crystal, system, method, remark, "log₁₀ of the Arrhenius prefactor for the surface reaction starting from the adsorbed state, in s⁻¹, at 250 °C", decadic logarithm of the rate coefficient in s⁻¹ for reaction out of the adsorbed state at 250 °C
amorphous Si₃N₄ with surface densities of 4.3 NH₂ and 4.3 NH per nm², "reaction Mo(CO)6 → MoC6O6(NH2)* (in which the surface's Si-N bond parts, with what it took from the surface in brackets) at a full inhibitor layer of acetylacetone (enol) (bound by Hacac + NH2* → C5H7O2* + NH3; 3.4 per nm²), less one molecule per cell,, 1.16 nm² supercell, gas pressure 10 Pa", transition-state theory on r2SCAN+rVV10, not checked against measurements; an unconfirmed saddle; its edge-sharing tetrahedra may be unusually reactive; one patch of a glass that a learned potential made; the slab has a lower form; with estimated vibrations, 12.2, -3.4